{"formula": "Ru diffusion within the Σ5 symmetric tilt grain boundary with (210) boundary plane and [001] tilt axis in fcc Rh", "xc": "RPBE", "remark": "the same calculation in r2SCAN missed its lab check; not relaxed in its magnetic state", "energy of the Ru_Rh–V_Rh pair relative to the most stable Ru state there [eV]": 1.06}